Simulation summary

When an O atom (neighbours Ga at 1.80 Å (which has 4 O), Zn at 1.95 Å (4 O), In at 2.08 Å (3 O); 1.72 Å from the defect) at an O vacancy (charge 0; the missing O was bonded to 3 In and 1 Ga; nearest metals In at 2.2 Å, Ga at 2.2 Å, In at 2.4 Å, In at 2.8 Å and In at 3.0 Å) in low-density amorphous InGaZnO₄ (5.53 g/cm³) is calculated with HSE06 on r²SCAN geometries (remark: such values missed their lab check; a learned potential made the glass), the quadrupole coupling C_Q of ¹⁷O is 4.30 MHz and the field-gradient asymmetry η is 0.57.